compound, case, functional, remark, nuclear quadrupole coupling constant C_Q of ¹⁷O [MHz]
non-crystalline In–Ga–Zn oxide with [In]:[Ga]:[Zn] = 2:1:1, "O atom (bonded to 1 In, 1 Ga and 2 Zn; 2.67 Å from the defect) at an O vacancy (charge +2; the missing O was bonded to 2 In and 1 Ga; nearest metals In at 2.2 Å, Ga at 2.7 Å, Zn at 2.7 Å, In at 2.7 Å and Zn at 3.0 Å)", LAK on r2SCAN geometries, such values missed their lab check; a learned potential made the glass, -1.49